DFT results

DFT (r2SCAN) predicts that H in an interstitial site at the RuAl(110)–Ti(0001) coincidence boundary (interfacial solute density of one atom per 1.26 nm², 10:18 surface cells in coincidence at 5.3°, titanium layer strained by -2.2% and -4.2%) (remark: this method missed its lab check; an idealized interface, with no sites tried inside the Ti; the conductor would break within itself first) has a Rice-Wang change in the work of separation per solute atom (negative if embrittling) (solute on the RuAl fracture surface) of -0.27 eV and a change in the work of separation per area (solute on the RuAl fracture surface) of -0.03 J/m².

rev-vdW-DF2 gives MoH2(cyclo[C(CH2CH2)CHCHCHCH])(EtCp) adsorbed on Mo(110) a net Bader charge on the adsorbate of -1.61 e, a work function change on adsorption (one adsorbate per 1.75 nm²) of -0.96 eV and a highest harmonic wavenumber of the adsorbate of 3142 cm-1.

HSE06 on r2SCAN geometries predicts that an ordered alloy with Mg substituting for 1 of 8 Ga atoms in GaAs (gallium monoarsenide) (space group F-43m, No. 216) (neutral Ga$_{7}$MgAs$_{8}$ supercell, space group F-43m, uniaxial tension along [111], all other stress components relaxed) (remark: not checked against measurements; a rough estimate, from a coarse k-mesh; earlier instabilities weren't tested) has an ideal tensile strength (estimated at r2SCAN's peak strain) of 11.5 GPa.

r2SCAN+rVV10 gives layered hexagonal GaN co-doped with 16.7 cat% Ca and 16.7 cat% Hf, held flat (fully relaxed Ga$_{32}$Ca$_{8}$Hf$_{8}$N$_{48}$ supercell, one special quasi-random structure) (remark: not checked against measurements) a lattice constant a of 3.497 Å and a lattice constant c of 4.661 Å.

scalar-relativistic PBE0 predicts that a pair of neutral Ca and Cs atoms in vacuum (lowest electronic state found, relative to the separated-atom limit) (remark: not checked against measurements) has an interaction energy (2 Å apart) of 8.217 eV, an interaction energy (2.2 Å apart) of 4.790 eV, an interaction energy (2.4 Å apart) of 2.944 eV, an interaction energy (2.6 Å apart) of 1.915 eV, an interaction energy (2.8 Å apart) of 1.285 eV and an interaction energy (3 Å apart) of 0.865 eV.

r2SCAN+rVV10 predicts that a 4-atom Pd cluster on monolayer MoS2 (lowest form found, unreacted with the surface) (remark: this method missed its lab check) has a binding energy per atom against isolated adatoms (positive if bound) of 0.22 eV, an energy to detach one atom as an isolated adatom of 0.37 eV, a binding energy per atom against free atoms (positive if bound) of 2.87 eV and an energy to split into adsorbed clusters of 2 and 2 atoms of 0.63 eV.

r2SCAN+rVV10//rev-vdW-DF2 predicts that the elementary step SiH$_{2}$I$_{2}$* + * → SiHI$_{2}$* + H* on NiSi$_{2}$(111) with Si termination (remark: not checked against measurements) has a reaction energy (each species adsorbed separately) of -1.07 eV.

r2SCAN+rVV10//rev-vdW-DF2 gives adsorbed SiCl$_{4}$ on Si-terminated NbSi$_{2}$(10-12) (remark: the same calculation in rev-vdW-DF2 missed its lab check on binding energies) a harmonic free energy of adsorption at 10 Pa (200 °C) of 0.76 eV, a harmonic free energy of adsorption at 10 Pa (300 °C) of 0.99 eV and a harmonic free energy of adsorption at 10 Pa (400 °C) of 1.22 eV.

RPBE//rev-vdW-DF2 gives CN adsorbed on Ni-terminated δ-Ni2Si(100) (axes b < a < c) (remark: the same calculation in rev-vdW-DF2 missed its lab check) a formation energy (against CH4(g), NH3(g) and H2(g)) of 2.44 eV.

scalar-relativistic ωB97M-V gives a pair of neutral B and As atoms in vacuum (lowest electronic state found, head-on collision, vs. center-of-mass energy) (remark: not checked against measurements) a distance of closest approach (at 1 eV) of 1.409 Å, a distance of closest approach (at 3 eV) of 1.339 Å, a distance of closest approach (at 10 eV) of 1.195 Å, a distance of closest approach (at 30 eV) of 0.996 Å, a distance of closest approach (at 100 eV) of 0.736 Å and a distance of closest approach (at 300 eV) of 0.532 Å.

DD-PBE0 on HSE06 geometries predicts that the F$_\text{C}$–V$_\text{Si}$ center in 4H-carborundum (4H polytype, charge +2, spin 3/2, on the hexagonal site of Si and the quasi-cubic site of C, about Cs symmetry, nucleus: Si with 4 C at 1.85 to 1.90 Å, 1.85 Å from the atom with the most spin, mean of 2 alike, the lower in isotropic coupling's size of 2 such) (remark: a state with opposed spins is lower; not HSE06's ground state) has a net spin on the atom (in its Voronoi cell) of 0.011 electrons.

transition-state theory on rev-vdW-DF2//r2SCAN+rVV10 predicts that the reaction O-H* + W(NtBu)2(NMe2)2 → O-W(NtBu)2(NMe2)* + HNMe2 (first ligand exchange) on (0001)-oriented α-Al$_{2}$O$_{3}$ with a hydroxylated surface, 15.3 bridge-bonded OH per nm² (in-plane supercell area 1.37 nm²) (remark: r2SCAN+rVV10 missed its lab check on barriers; a lower path may exist) has a log10 of the rate constant of crossing the barrier in s⁻¹ (from the adsorbed state, 100 °C) of 2.5, a log10 of the rate constant of crossing the barrier in s⁻¹ (from the adsorbed state, 200 °C) of 4.4, a log10 of the rate constant of crossing the barrier in s⁻¹ (from the adsorbed state, 300 °C) of 5.6 and a log10 of the rate constant of crossing the barrier in s⁻¹ (from the adsorbed state, 400 °C) of 6.4.

transition-state theory on r2SCAN+rVV10 gives (dimethylamino)trimethylsilane adsorbed on disordered RuO$_{2}$ layer on Ru(0001), with 3.8 OH per nm² (a model of ruthenium's native oxide) (1.57 nm² surface unit cell, gas-phase pressure of 10 Pa) (remark: not checked against measurements; includes a change of the surface's moments; includes a rearrangement of the surface; one patch of a glass that a learned potential made) a log10 of the equilibrium fractional coverage by the intact molecule, ignoring reactions (250 °C) of -1.5.

LAK on r2SCAN geometries gives an O atom (bonded to 1 In and 2 Ga; 2.53 Å from the defect) at an O vacancy (charge 0; the missing O was bonded to 3 Ga; nearest metals Ga at 1.4 Å, Ga at 1.5 Å, Ga at 2.3 Å, Ga at 2.7 Å and Ga at 3.4 Å) in In-Ga-O in the amorphous phase (In:Ga at. ratio 1:5) (remark: such values missed their lab check; a learned potential made the glass; includes a lasting rearrangement of the glass) a quadrupole coupling C_Q of ¹⁷O of 4.00 MHz.

HSE06 + transition-state theory with a kT/h prefactor predicts that a Si dangling bond (backed by three Si, a model of the Pb1 centre) near the interface of SiO2 on Si(001) (0.6 Å into the Si from interface 2, total charge 0, reaction: Si-H + NH3 → Si-NH2 + H2) (remark: one path at one site in one model; an end point may not be fully relaxed; more than one step, with one saddle converged; not checked against measurements) has a log10 of the zero-point-corrected reverse rate per second (at 125 °C) of -6.1 and a log10 of the zero-point-corrected reverse rate per second (at 400 °C) of 1.9.

transition-state theory with Eckart tunneling on r2SCAN-D4//ωB97X-D3(BJ) gives the gas-phase abstraction IrF6 + H → IrF5 + HF (remark: not checked against measurements; spin-contaminated; part of the path wasn't followed, so the barrier may be higher; strong spin-orbit coupling is left out) a log10 of the rate constant in cm³ molecule⁻¹ s⁻¹ (100 °C, high-pressure limit) of -8.7, a log10 of the rate constant in cm³ molecule⁻¹ s⁻¹ (200 °C, high-pressure limit) of -8.8, a log10 of the rate constant in cm³ molecule⁻¹ s⁻¹ (300 °C, high-pressure limit) of -8.8 and a log10 of the rate constant in cm³ molecule⁻¹ s⁻¹ (400 °C, high-pressure limit) of -8.9.

HISS gives an O vacancy with added NH near the interface of Si4O5N2 on Si(001) (a-Si$_{4}$O$_{5}$N$_{2}$ side of interface 1, d = 0.3 Å) (remark: one site in one model; one charge is only metastable; the passivant doesn't stay bonded at the defect; its rebonding leaves an atom further out short of a bond; the same calculation in HSE06 missed its lab check) a transition level above valence band of Si (0/-2) of 2.77 eV.

LAK on r2SCAN geometries gives an In atom (bonded to 6 O; 3.39 Å from the defect) at interstitial H (charge -1; as H on metal; nearest metals Zn at 1.6 Å, Zn at 1.7 Å, In at 2.9 Å, In at 3.1 Å and Zn at 3.3 Å) in amorphous In-Ga-Zn oxide (In:Ga:Zn = 2:1:3) (remark: such values missed their lab check, which had only other elements; a learned potential made the glass; usually not the lowest form at this charge) a quadrupole coupling C_Q of ¹¹⁵In of 92 MHz.

B2GP-PLYP-D3(BJ)//ωB97X-D3(BJ) predicts that the gas-phase ion-pair formation e⁻ + B(vinyl)2 → B(vinyl)⁺ + C2H3⁻ + e⁻ (remark: not checked against measurements; spin-contaminated) has a thermochemical threshold energy at 0 K of 11.82 eV.

DFT (r2SCAN) predicts that Si on Ga's site next to a vacancy of N in wurtzite GaN (space group P63mc) (net spin 0 μB at charge +2 and 1 μB at charge +1) (remark: the pair isn't bound at some charges; such energies were too low in their lab check) has a vertical emission energy if radiative (electron capture at charge +2) of 0.07 eV, a vertical photoionization energy (electron release from charge +1) of 1.29 eV, a vertical emission energy if radiative (hole capture at charge +1) of 1.07 eV and a vertical photoionization energy (hole release from charge +2) of 2.30 eV.

LAK ΔSCF on r2SCAN geometries predicts that an In atom (with a share of the trapped electrons; neighbours O at 2.03, 2.11 and 2.18 Å; nearest metal In at 2.72 Å; 3.72 Å from the defect) at interstitial H (charge -1; as a hydroxyl; nearest metals Zn at 2.6 Å, Zn at 2.6 Å, In at 2.7 Å, Ga at 2.8 Å and Ga at 3.1 Å) in a-InGaZnO$_{4}$ (low density, 4.75 g/cc) (remark: not checked against measurements; a learned potential made the glass; metals trap two of the electrons, and in HSE06 such forms are almost never as stable as charge +1; without the cell's charged background, about 0.2 eV higher per unit of positive charge) has a core-level In 3d binding-energy shift (relative to its element's mean in the defect-free film) of -0.23 eV.

PBE0-D3(BJ) predicts that the gas-phase reaction GeH3Br → GeH2 + HBr (remark: not checked against measurements) has a reaction enthalpy at 298 K of 230.7 kJ/mol and a reaction entropy at 298 K and 1 bar of 143 J/(mol K).

TASK on r2SCAN geometries predicts that 3C-SiC (space group F-43m) with 0.926% of the Si atoms replaced by N (4.5×10²⁰ cm⁻³) (neutral dopant in a 3m configuration, repeated periodically, cell clamped at the dopant-free r2SCAN lattice, SO coupling ignored) (remark: not checked against measurements) has a shift on doping of the lowest level into which the valence band edge splits (minority spin) of -0.137 eV, a spectral weight of the lowest level into which the valence band edge splits (minority spin) of 20 %, a shift on doping of the second-lowest level into which the valence band edge splits (minority spin) of 0.003 eV, a spectral weight of the second-lowest level into which the valence band edge splits (minority spin) of 65 %, a shift on doping of the third-lowest level into which the valence band edge splits (minority spin) of 0.486 eV and a spectral weight of the third-lowest level into which the valence band edge splits (minority spin) of 12 %.

optB88-vdW//rev-vdW-DF2 gives a C5H5 overlayer on Al-terminated Al$_{3}$Ta(110) (slab cell with a surface area of 1.86 nm²) (remark: not checked against measurements) a mean formation energy per adsorbate (0.5 per nm², against CH4(g) and H2(g)) of 4.84 eV, a mean formation energy per adsorbate (1.1 per nm², against CH4(g) and H2(g)) of 4.86 eV, a mean formation energy per adsorbate (1.6 per nm², against CH4(g) and H2(g)) of 4.87 eV, a mean formation energy per adsorbate (2.2 per nm², against CH4(g) and H2(g)) of 4.89 eV, a mean formation energy per adsorbate (2.7 per nm², against CH4(g) and H2(g)) of 5.03 eV and a mean formation energy per adsorbate (3.2 per nm², against CH4(g) and H2(g)) of 5.13 eV.